Simulation summary

Calculations on MoScMgNaO6 in C2, #5 (element: Li) with r2SCAN yield a mean binding energy of Li in the voids of 2.26 eV, a mean voltage on filling with Li of 2.26 V, a swelling on filling with Li of -4.7 %, a Li atoms taken up per formula unit of 1 and an energy above rivals once filled with Li of 142 meV per atom. Calculations on the (110) surface of Al2Cu2O5 in Pna21, #33 with r²SCAN+U yield a surface energy of 1.27 J/m². Calculations on GaTa2C MAX phase with r2SCAN yield a density of 13.00 g/cm³, an energy above competing phases of -11 meV/atom, a cohesive energy of 7.17 eV/atom and a states at Fermi level of 0.38 per eV per atom. In the lab, it shows a density of 13.05 g/cm³ (theoretical density from lattice parameters). With PBEsol, we obtain for SrCa2N2 in C2/m (compare: mixture) a volume in PBEsol of 18.48 Å³ per atom and a formation energy in PBEsol of -0.763 eV per atom. Calculations on the (001) surface of TiGeF6 in P-1 with r2SCAN yield an ionization potential of 8.37 eV. With r2SCAN, we obtain for Mn2FeGa3 in P4/mmm a density of 7.58 g/cm³, an energy above competing phases of 26 meV/atom, a cohesive energy of 3.45 eV/atom and a states at Fermi level of 0.46 per eV per atom. With r²SCAN+rVV10, we obtain for Ni5Sr2KGe5 in Amm2, #38 an elongation of the equilibrium shape of 1.11, a flatness of the equilibrium shape of 1.83, a share of the equilibrium shape on its main form of face of 38 %, a mean surface energy of the equilibrium shape of 0.86 J/m², a formation energy of a 5 nm particle of -0.214 eV per atom and a sphericity of the equilibrium shape of 0.87. With HSE06, we obtain for Cu3Pr3Sb4 in I-43d, #220 (remark: 4f levels left out) a calculated least direct gap of 0.53 eV. With the study of adsorption in BEEF-vdW (on RPBE's structures), we obtain for the (0001) surface of ZnCu2Ir in R3m, #160 (slab: large) a spread of the adsorption energy of O over BEEF-vdW's ensemble of 0.25 eV, a spread of the adsorption energy of CO over BEEF-vdW's ensemble of 0.12 eV and a spread of the adsorption energy of O less that of CO over BEEF-vdW's ensemble of 0.25 eV. With HSE06, we obtain for Mg2TeS in Pnma, #62 a calculated band gap of 2.61 eV. With r2SCAN, we obtain for CuGaSi2P4 in I-42m an energy of formation of -0.33 eV per atom. Calculations on AuWNb2 in P4/nmm, #129 with r2SCAN yield a volume of 17.2 Å³ per atom. Calculations on MoK3O5 in P63mc, #186 with r²SCAN+U yield a largest atomic moment of 0.88 μB, a magnetisation of 0.00 T and a lead of parallel spins over the best other order of -93 meV per magnetic atom. With r2SCAN, we obtain for Ti4GaGe in P-6m2 a shear modulus of 80 GPa and a Young's modulus of 200 GPa. Calculations on the (101) surface of MoPt2-type Pt2V in Immm, #71 with r2SCAN yield a work function of 5.01 eV. With r2SCAN, we obtain for Th2CSb in R-3m a volume of 25.2 Å³ per atom. Calculations on SnZnN2 in P-4m2, #115 with HSE06 yield a calculated least direct gap of 1.10 eV and a calculated band gap with spin-orbit coupling of 1.10 eV. With HSE06, we obtain for NaSn2O6H3 in Cm, #8 a calculated band gap of 4.54 eV. Calculations on AgIn5Hf2(BO3)8 in R-3 with r2SCAN yield an electronic permittivity by r2SCAN of 3.49. Calculations on MgZnAl2GeTe3 in Pc with HSE06 yield an energy of formation of -0.52 eV per atom. Calculations on Al2ZnAs2Te in Pmn21, #31 with HSE06 with spin-orbit coupling where it matters, at 300 K yield a density-of-states mass of the holes in HSE06 of 0.54 mₑ. With r2SCAN, we obtain for the (104) surface of Ti2GeSi3 in Amm2 a surface energy of 1.47 J/m². With r2SCAN, we obtain for VS in Imm2, #44 a largest atomic moment of 2.42 μB and a magnetisation of 1.00 T. With HSEsol, we obtain for Y7Li3Ge2S8 in P1, #1 a calculated least direct gap of 0.53 eV, a calculated band gap with spin-orbit coupling of 0.51 eV, a density of 4.06 g/cm³ and an energy above competing phases of 59 meV/atom.